First-principles data

We ran PET-MAD (a learned potential, grain ang: 22, relaxed ang: 14) on the Σ5(310) tilt GB of Cu and found that its excess volume is 0.290 Å. When the formation of H₃C–CHCl–GeH₃ from CHCl and H₃C–GeH₃ by insertion is calculated with ωB97M-V (Psi4, def2-TZVPD, basis: jun-cc-pV(T+d)Z), the insertion barrier is 37.96 kJ/mol, the reaction energy is -350.35 kJ/mol and the singlet-triplet gap of the attacker is 30.07 kJ/mol.